compound; space group; system; method; remark; result
Fm-3m BaF2 (110)/I4/mcm KN3 (001); -; -; r2SCAN+rVV10 with HSE06 band edges; -; "valence-band offset (BaF2 minus KN3) -1.38 eV; conduction-band offset (BaF2 minus KN3) 1.93 eV"
La2H4Br; R-3m; -; r2SCAN+rVV10; -; "density 5.39 g/cm^3; decomposition energy ΔE_d (compound minus competing phases) 32 meV atom⁻¹; atomization energy per atom 3.78 eV per atom; DOS at E_F 0.25 per eV per atom"
R-3m Ti8C5(0001) on P-3m1 MgO2H2(0001); -; -; r2SCAN+rVV10; this method failed a lab check: work of separation; separation work 2.66 J/m2
P63/mmc Zr (10-11) on a Pnma CaZrO3 (001) substrate; -; -; r2SCAN+rVV10; this method failed a lab check: work of separation; separation work 2.10 J/m2
NbC on GaP(001); -; -; r2SCAN; -; interfacial energy γ 0.552 J/m2
F-43m GaAs (111)A on a R-3m GaGeTe (0001) substrate, coincidence cell 2; -; -; r2SCAN+rVV10; -; "separation work 0.368 J/m2; closest atomic contact across the interface 3.17 Å; interface dipole 0.559 eV"
P63/mmc Ru (10-11) contact on 4H SiC (11-20); -; -; r2SCAN+rVV10 with HSE06 band edges; this method failed a lab check: a barrier's change between two metals on one substrate; "Schottky barrier to the conduction band 1.39 eV; Schottky barrier to the valence band 1.75 eV"
P63/mmc Hf3Al3C5(0001) on F-43m ZnTe(110); -; -; r2SCAN+rVV10 with HSE06 band edges; this method failed a lab check: a barrier's change between two metals on one substrate; "Schottky barrier to the conduction band 1.22 eV; Schottky barrier to the valence band 0.814 eV"
P42/mnm FeF2(001) on Fm-3m PbTe(100); -; -; r2SCAN+rVV10 with HSE06 band edges; -; "valence-band offset (FeF2 minus PbTe) -0.430 eV; conduction-band offset (FeF2 minus PbTe) 2.89 eV"
I41/amd Mo2N (001) contact on P-3m1 BaMg2P2 (10-11); -; -; r2SCAN+rVV10 with HSE06 band edges; this method failed a lab check: a barrier's change between two metals on one substrate; "Schottky barrier to the conduction band 0.148 eV; Schottky barrier to the valence band 1.61 eV"
Fm-3m CaSe(100) on Fm-3m BaSe(100); -; -; r2SCAN+rVV10 with HSE06 band edges; -; "valence-band offset (CaSe minus BaSe) -0.0432 eV; conduction-band offset (CaSe minus BaSe) 0.136 eV"
MgAl2S4 on MoSi2N4; -; -; r2SCAN+rVV10; -; "interface binding energy 16.3 meV/Å²; interlayer distance d 3.37 Å"
P63mc GaN (11-20)/Pna21 CdP2 (100); -; -; r2SCAN+rVV10 with HSE06 band edges; -; "valence-band offset (GaN minus CdP2) -1.03 eV; conduction-band offset (GaN minus CdP2) 0.0485 eV"
Pnma NiGe(001) on Fm-3m CaO(100); -; -; r2SCAN+rVV10 with HSE06 band edges; this method failed a lab check: a barrier's change between two metals on one substrate; "Schottky barrier to the conduction band 2.29 eV; Schottky barrier to the valence band 3.02 eV"
P21/m TaS3 (10-2) contact on P42/mnm SnO2 (110), coincidence cell 2; -; -; r2SCAN+rVV10 with HSE06 band edges; this method failed a lab check: a barrier's change between two metals on one substrate; "Schottky barrier to the conduction band -0.0168 eV; Schottky barrier to the valence band 2.87 eV"
interface of GaPSb (Sb fraction 0.6875) with HgCdS (Hg fraction 0.3125) on InP(110); -; -; HSE06 + spin-orbit coupling; -; "valence-band offset (GaP0.3125Sb0.6875 minus Hg0.3125Cd0.6875S) 1.52 eV; calculated bandgap of GaP0.3125Sb0.6875 0.833 eV; calculated bandgap of Hg0.3125Cd0.6875S 1.47 eV"
R3m NiS (11-20) on a Fm-3m Na2Te (110) substrate; -; -; r2SCAN+rVV10; -; "closest atomic contact across the interface 2.53 Å; interface dipole 1.44 eV"
P-3m1 MgBr2 (0001)/P41212 TeO2 (110); -; -; r2SCAN+rVV10 with HSE06 band edges; -; "valence-band offset (MgBr2 minus TeO2) -1.81 eV; conduction-band offset (MgBr2 minus TeO2) -0.475 eV"
Im-3m Mo (110) on a Pmc21 AlGaN2 (010) [wurtzite (10-10)] substrate, coincidence cell 3; -; -; r2SCAN+rVV10; -; "closest atomic contact across the interface 2.06 Å; interface dipole 0.266 eV"
(111)-oriented V5B6 surface; No. 65; -; r2SCAN; -; work function φ 4.64 eV
Zr6CuSn2; No. 189; partner: Cu(111), face: (0 0 1); r2SCAN; -; work of adhesion at the interface with Cu(111) calculated with the r2SCAN functional 2.58 J/m2
ZnO/Cd0.25Zn0.75O on ZnO(0001); -; -; HSE06 + spin-orbit coupling; this method failed a lab check: barrier for holes; valence-band offset (ZnO minus Cd0.25Zn0.75O) -0.0613 eV
F-43m CdS (110)/Fm-3m CaS (100); -; -; r2SCAN+rVV10 with HSE06 band edges; -; "valence-band offset (CdS minus CaS) 0.379 eV; conduction-band offset (CdS minus CaS) -0.907 eV"
Pm-3m ScAl3 (111) contact on Fm-3m MgO (100), coincidence cell 2; -; -; r2SCAN+rVV10 with HSE06 band edges; this method failed a lab check: a barrier's change between two metals on one substrate; "Schottky barrier to the conduction band 2.86 eV; Schottky barrier to the valence band 3.83 eV"
R-3m Sb(0001) on Fm-3m PbF2(111); -; -; r2SCAN+rVV10; -; "closest atomic contact across the interface 3.44 Å; interface dipole 0.169 eV"
Pm-3m ScF3(110) on R-3c AlF3(10-14); -; -; r2SCAN+rVV10 with HSE06 band edges; -; "valence-band offset (ScF3 minus AlF3) 0.478 eV; conduction-band offset (ScF3 minus AlF3) -1.48 eV"
In0.5Ga0.5As0.5P0.5/In0.375Al0.5625Ga0.0625As0.125P0.875 on GaAs(001); -; -; HSE06 + spin-orbit coupling; -; "conduction-band offset (In0.375Al0.5625Ga0.0625As0.125P0.875 minus In0.5Ga0.5As0.5P0.5) 0.204 eV; valence-band offset (In0.5Ga0.5As0.5P0.5 minus In0.375Al0.5625Ga0.0625As0.125P0.875) 0.573 eV; calculated bandgap of In0.5Ga0.5As0.5P0.5 1.32 eV; calculated bandgap of In0.375Al0.5625Ga0.0625As0.125P0.875 2.10 eV"
I4/mmm La2O2Te(102) on P4mm PbTiO3(100); -; -; r2SCAN+rVV10 with HSE06 band edges; -; "valence-band offset (La2O2Te minus PbTiO3) 1.65 eV; conduction-band offset (La2O2Te minus PbTiO3) 1.41 eV"
Ca4Pd3Pt; No. 123; -; r2SCAN; -; net spin moment 0.00 μB/atom
Sc2Ti2V3Mo5B8C4; No. 38; -; PBEsol; -; net spin moment 0.00 μB/atom
interface of ZnSSe (Se fraction 0.4375) with ZnSSe (Se fraction 0.6875) on ZnS0.5625Se0.4375(001); -; -; HSE06 + spin-orbit coupling; -; "conduction-band offset (ZnS0.3125Se0.6875 minus ZnS0.5625Se0.4375) -0.0510 eV; valence-band offset (ZnS0.5625Se0.4375 minus ZnS0.3125Se0.6875) -0.206 eV; calculated bandgap of ZnS0.5625Se0.4375 2.82 eV; calculated bandgap of ZnS0.3125Se0.6875 2.56 eV"
P42/mnm MgF2 (100)/Fm-3m HfO2 (111); -; -; r2SCAN+rVV10 with HSE06 band edges; -; "valence-band offset (MgF2 minus HfO2) -3.06 eV; conduction-band offset (MgF2 minus HfO2) 1.14 eV"